First-principles data

SiBr3At [#31] by PET-MAD-S 1.6+D3(BJ) (machine-learned potential) (remark: without LO-TO splitting) -> highest Γ-point phonon frequency 467 cm⁻¹
Mg4PdCu2 [#166] by PET-OMat-S (machine-learned potential) (remark: without LO-TO splitting) -> highest Γ-point phonon frequency 280 cm⁻¹
Mg6Te5Se [C2/m] by MACE-MPA-0 (machine-learned potential) (remark: without LO-TO splitting) -> highest Γ-point phonon frequency 253 cm⁻¹
CrCuPd6 [P4/mmm] by PBEsol (remark: not the ground state; without LO-TO splitting) -> highest Γ-point phonon frequency 234 cm⁻¹
MgMnSi [P4/nmm] by r2SCAN (remark: doubtful; without LO-TO splitting) -> highest Γ-point phonon frequency 359 cm⁻¹
GeSi4C5 [P3m1] by GFN1-xTB (tight binding) (remark: without LO-TO splitting) -> highest Γ-point phonon frequency 772 cm⁻¹
Ta5VCoSb [#25] by PBEsol (remark: without LO-TO splitting) -> highest Γ-point phonon frequency 261 cm⁻¹
YCoF6 [#148] by PET-OMat-S (machine-learned potential) (remark: without LO-TO splitting) -> highest Γ-point phonon frequency 568 cm⁻¹
ZnCu2Al2S6 [P1] by PET-OMat-S (machine-learned potential) (remark: without LO-TO splitting) -> highest Γ-point phonon frequency 429 cm⁻¹
C6H15Cl3CuN2O [#33], pressurized to 1 GPa by CHGNet 0.3.0+D3(BJ) (machine-learned potential) (remark: without LO-TO splitting) -> highest Γ-point phonon frequency 3253 cm⁻¹
Ag3NbSeTe3 [#160] by r2SCAN (remark: without LO-TO splitting) -> highest Γ-point phonon frequency 279 cm⁻¹
Pt5Ge [#12] by PET-MAD-S 1.6 (machine-learned potential) (remark: without LO-TO splitting) -> highest Γ-point phonon frequency 199 cm⁻¹
RuTi3Al4 [P4/mmm] by MACE-MPA-0 (machine-learned potential) (remark: without LO-TO splitting) -> highest Γ-point phonon frequency 309 cm⁻¹
AgAu3Pb [C2/c] by PBEsol (remark: without LO-TO splitting) -> highest Γ-point phonon frequency 132 cm⁻¹
RuCo3Ge3Si [R3] by PET-OMat-S (machine-learned potential) (remark: without LO-TO splitting) -> highest Γ-point phonon frequency 401 cm⁻¹
LaHI2 [P63/mmc] by PET-OMat-S+D3(BJ) (machine-learned potential) (remark: without LO-TO splitting) -> highest Γ-point phonon frequency 889 cm⁻¹
KCu2AsO4 [#23] by PBEsol (remark: without LO-TO splitting) -> highest Γ-point phonon frequency 713 cm⁻¹
CaCd2O3 [Cmmm] by MACE-MPA-0 (machine-learned potential) (remark: without LO-TO splitting) -> highest Γ-point phonon frequency 548 cm⁻¹
CdSnMg2Te4 [#82] by PBEsol (remark: without LO-TO splitting) -> highest Γ-point phonon frequency 248 cm⁻¹
ordered Sn0.5Si3.5C [#8] by MACE-MPA-0 (machine-learned potential) (remark: without LO-TO splitting) -> highest Γ-point phonon frequency 613 cm⁻¹
FeNiAs [#189] by MACE-MPA-0 (machine-learned potential) (remark: not the ground state; without LO-TO splitting) -> highest Γ-point phonon frequency 268 cm⁻¹
CaZnSb2 [I4/mmm] by PBEsol (remark: without LO-TO splitting) -> highest Γ-point phonon frequency 192 cm⁻¹
CuGe2SSe2 [#44] by MACE-MPA-0 (machine-learned potential) (remark: without LO-TO splitting) -> highest Γ-point phonon frequency 171 cm⁻¹
C3NH5Cl, 2D sheet by HSE06 (remark: without LO-TO splitting) -> highest Γ-point phonon frequency 3215 cm⁻¹